Crystal  Functional  Valence band offset Ev(Na2S5) − Ev(SnO2) [eV]  Conduction band offset Ec(Na2S5) − Ec(SnO2) [eV]
Na2S5(110) [Pnma] deposited on SnO2(100) [P42/mnm]  r2SCAN+rVV10 with HSE06 band edges  2.47  2.40